Simulation summary

magnesium aluminate (#160) by revPBE → m_h* (harmonic average over directions) 2.031 m0
tetragonal PbTiO3 (P4mm) by optB88-vdW → m_h* (harmonic average over directions) 0.513 m0
W3MoO12 (I4mm), +1.5% biaxial strain in the (100) plane by PBE (remark: doubtful: the gap is so narrow that the bands may be inverted) → m_h* (harmonic average over directions) 1.868 m0
Sn₃SiO₈ (#3) by PBE (remark: doubtful) → m_h* (harmonic average over directions) 2.401 m0
Tl2As2SnS6 (P-3), +2.4% biaxial strain in the (0001) plane, other dimensions held by r²SCAN (remark: doubtful) → m_h* (harmonic average over directions) 1.646 m0
germanium dioxide (#194) by PBEsol (remark: doubtful) → m_h* (harmonic average over directions) 2.039 m0
MgZnO₂ (#156) by PBEsol (remark: doubtful) → m_h* (harmonic average over directions) 0.738 m0
Ca₂TiSnO₆ (#123) by PBE+U (remark: doubtful) → m_h* (harmonic average over directions) 1.216 m0
BaSrZrTiO₆ (#47) by rVV10+U → m_h* (harmonic average over directions) 1.373 m0
AlB₆N₇ (#42) by r²SCAN+D3(BJ) → m_h* (harmonic average over directions) 1.133 m0
Al₄Sb₃As (#215) by PBEsol → m_h* (harmonic average over directions) 0.175 m0, VRH shear modulus G 30.76 GPa, modulus of elasticity (Hill average) 78.30 GPa, C11 85.87 GPa, C12 43.21 GPa
CsPbBr₂I (#38), -1.5% uniaxial strain along [100] by PBEsol → m_h* (harmonic average over directions) 0.185 m0, strain energy per atom 1.121 meV atom⁻¹, uniaxial tensile stress (negative in compression) -0.532 GPa
KLaHf₂O₆ (#25) by r²SCAN (remark: doubtful) → m_h* (harmonic average over directions) 1.647 m0
BaCaF₄ (#166), +1.5% biaxial strain in the (11-20) plane by PBEsol (remark: doubtful) → m_h* (harmonic average over directions) 3.486 m0
WSeTe, sheet by r²SCAN → m_h* (harmonic average over directions) 0.490 m0, average in-plane Young's modulus Y_2D 107.7 N/m
Pb3SSeTe (Cm) by RPBE → m_h* (harmonic average over directions) 0.228 m0